Calculated properties

Within optPBE-vdW, HgCdTl4Si2Te8 (#111) is found to have a hole mass (harmonic mean over directions) of 0.652 m_e.